At the r²SCAN level, nickel-iron-cobalt-tantalum glass (46 at.% Ni, 20 at.% Fe, 19 at.% Co and 15 at.% Ta) (remark: a learned potential made the glass; the density missed its lab check) shows a mean coordination by solid-angle shells of 12.290 and a mean bond length by solid-angle shells of 2.572 Å.

According to r²SCAN, Cu2HgMnS4 (space group I-42m) has an EFG Vzz (Hg) of 2.03 ×10²¹ V/m² and a η of the EFG at Hg of 0.00.

At the r²SCAN level, the 193Ir Mössbauer effect in orthorhombic Y5IrAu2 (space group Pbam) shows a Mössbauer quadrupole splitting of iridium of 7.32 mm/s, an EFG Vzz (Ir) of 45.6 ×10²¹ V/m² and a η of the EFG at Ir of 0.50.

According to r²SCAN, the 193Ir Mössbauer spectrum of ScIrSi (space group P-62m) has a Mössbauer quadrupole splitting of iridium of 2.32 mm/s, an EFG Vzz (Ir) of 15.0 ×10²¹ V/m² and a η of the EFG at Ir of 0.04.

At the r²SCAN level, YMnCuSi2 (space group I-4m2) shows a TC of 475 K, a molecular-field ordering temperature of 634 K and a paramagnetic Curie–Weiss temperature of 634 K.

At the r²SCAN level, monoclinic V2RhPt8 (space group C2/m) shows a η of the EFG at V of 0.33.

According to r²SCAN, tetragonal V2AlSb3 (space group P-4m2) (remark: The state that began with all its spins parallel has lost its moments, and lies 2.7 meV per spin above this order in r2SCAN, which is far less than parallel spins do in the model. So its spins don't follow the model, and none of these values can be relied on) has a paramagnetic Curie–Weiss temperature of -238 K.

At the r²SCAN level, tetragonal ZrRhIrSn (space group I-4m2) shows an EFG Vzz (Ir) of -9.28 ×10²¹ V/m², a η of the EFG at Ir of 0.00, an Ir quadrupolar coupling constant CQ (absolute value) of 183 MHz and a highest nuclear quadrupole resonance frequency of iridium of 91.5 MHz.

According to r2SCAN with HSE06 band edges, Mo_V in tetragonal aluminium orthovanadate (space group I-4) (in the growth that favours it most) (remark: further charges may be stable) has a formation energy (EF = Eg/2) of 0.68 eV.

According to r²SCAN, monoclinic RhTi2Te4 (space group C2/m) has a paramagnetic Curie–Weiss temperature of 14 K.

At the r2SCAN+rVV10 with HSE06 band edges level, orthorhombic BiInO3(110) on a cubic SrO(100) substrate (remark: this method missed its lab check) shows a conduction-band edge of the film above that of the substrate of -1.13 eV.

At the r²SCAN level, hexagonal HoHg2 (space group P6/mmm) shows an EFG Vzz (Hg) of 32.7 ×10²¹ V/m², a η of the EFG at Hg of 0.00, a Hg quadrupolar coupling constant CQ (absolute value) of 306 MHz and a highest nuclear quadrupole resonance frequency of mercury of 153 MHz.

According to r2SCAN with HSE06 band edges, W_Sr in triclinic SrWON2 (space group P1) (site 1a at 0.74 0.77 0.75, in equilibrium with the phases into which the crystal would decompose) (remark: further charges may be stable) has an E_form at the VBM (q = +2) of 0.31 eV.

At the r2SCAN+U level, Fe(SO4)F (space group C2/c) (at 300 K) shows a phonon thermal conductivity along the a axis of 6.9 W m-1 K-1, a lattice thermal conductivity along the b axis of 2.5 W m-1 K-1 and a lattice thermal conductivity along the c axis of 6.0 W m-1 K-1.

According to r²SCAN, Lu2Ir2O7 (space group Fd-3m) has a magnitude of ms(Ir) with SOC of 0.37 Bohr magnetons.

At the r2SCAN+rVV10 level, cubic SiGe(110) on a tetragonal CuAlSe2(110) substrate (remark: not checked against measurements) shows a valence-band edge of the film above that of the substrate of 0.67 eV and a conduction-band edge of the film above that of the substrate of -0.17 eV.

At the r²SCAN level, CdZn2O3 (space group Cc) shows a one-dimensional r.m.s. amplitude of vibration of cadmium atoms at 298 K of 0.105 Å, a one-dimensional r.m.s. amplitude of vibration of zinc atoms at 298 K of 0.094 Å and a one-dimensional r.m.s. amplitude of vibration of oxygen atoms at 298 K of 0.095 Å.

At the r2SCAN shifted to the HSE06 gap level, Sr6AmO8 (space group Fm-3m) shows a direct-transition absorption onset at α = 10 × 10⁴ cm⁻¹ of 2.77 eV.

At the GW (G0W0@r2SCAN) level, tetragonal bismuth copper selenium oxide (space group P4/nmm) shows a theoretical min. direct gap of 1.13 eV, a theoretical fundamental gap including spin–orbit effects of 0.70 eV and a theoretical minimum vertical band gap in the presence of SOC of 0.70 eV. In the lab, it shows a band gap of 0.82 eV (ZrSiCuAs type).

At the r²SCAN level, La2Cu4AuGa3 (space group P-4m2) shows an Au quadrupolar coupling constant CQ (absolute value) of 290 MHz and a highest nuclear quadrupole resonance frequency of gold of 145 MHz.

At the r²SCAN level, tetragonal ScHfZn2 (space group P4/mmm) shows a volume of 18.0 Å3/atom.

According to r2SCAN + SOC, orthorhombic MnRu3Al2 (space group Cmmm) has a Mn orbital moment for magnetization along the b axis of 0.020 Bohr magnetons and an orbital magnetic moment of manganese with spins along the a axis of 0.023 Bohr magnetons.

According to r2SCAN+rVV10 shifted to the HSE06 gap, monoclinic Sn3Se2Cl2 (space group C2/m) has an α_direct at λ = 589 nm of 12 per μm.

At the r²SCAN level, the 193Ir Mössbauer effect in tetragonal MnFe2Ir (space group P4/mmm) shows a Mössbauer quadrupole splitting of iridium of -2.18 mm/s, an EFG Vzz (Ir) of -14.1 ×10²¹ V/m² and a η of the EFG at Ir of 0.00.